Calculated properties

orthorhombic Mo<sub>2</sub>VSi<sub>6</sub> (space group C222, orthorhombic)
functional: OFR2
density of electronic states g(E) within roughly 0.2 eV on either side of the Fermi level: 0.315 states/eV per atom